Simulation summary

With DFT (r2SCAN), we obtain for tetragonal Al4Ca2NiPt3 in P-4m2, tetragonal a width of hyperbolic range of 0.00 eV and a mean interband ε2 from 800 to 2500 nm of 49. With DFT (r2SCAN), we obtain for orthorhombic GaIrRuSc in Pmmm, orthorhombic an interband ε2 (3 eV) of 15 and an interband ε2 (5 eV) of 12. With DFT (r2SCAN), we obtain for tetragonal BaBi2Ca2O7 in I4/mmm, tetragonal a wavelength (dip in reflectance) of 710 nm and a reflectance (dip in reflectance) of 3 %. Calculations on orthorhombic B2Fe in Pmmn, orthorhombic with DFT (r2SCAN) yield a reflectance (450 nm) of 44 %, a reflectance (550 nm) of 40 %, a reflectance (633 nm) of 43 % and a reflectance (650 nm) of 43 %.